First-principles data

MACE-MPA-0 (machine-learned potential) gives MgBiO3 (space group R-3) a volume per atom of 13.9 Å3/atom.
GGA-PBEsol gives Zn3HfMg2 (space group P4/mmm, no. 123) a ΔE_f of -0.13 eV/atom.
r²SCAN predicts that Sc2S3 (space group R-3c, no. 167) has a volume per atom of 21.2 Å3/atom.
PET-OMat-S (machine-learned potential) predicts that PdCoFe2 (space group Cmmm, no. 65) has a modulus of rigidity (Hill average) of 59.54 GPa, a Young's modulus (Voigt–Reuss–Hill average) of 158.2 GPa, a Poisson's ratio ν_H in the Hill approximation of 0.329, a longitudinal wave velocity of the polycrystalline aggregate of 5.070 km s⁻¹, a transverse elastic wave velocity in the polycrystal of 2.560 km s⁻¹ and a θ_D from elastic constants of 366.6 K.
r²SCAN gives GaAl2As3 (space group P3m1) (remark: without LO-TO splitting) a top zone-centre optical mode of 380 cm-1.
r2SCAN+D3(BJ) gives GaInS3 (space group Cmc2_1, no. 36) ((010) in-plane biaxial strain of -1.5%) an energy relative to the unstrained structure of 4.459 meV atom⁻¹ and an avg. in-plane stress (+ = tension) of -2.183 GPa.
GGA-PBEsol predicts that NiRu3Mo2 (space group P-6m2, no. 187) (shear strain of +2.25% between the [11-20] and [1-100] directions) has a magnetic moment of 0.04 μ_B/atom.
vdW-DF3-opt1 predicts that Ni2Ge (space group P6_3/mmc, no. 194) has a mean density of states in a window of roughly ±0.2 eV centred on E_F of 0.607 states/eV per atom.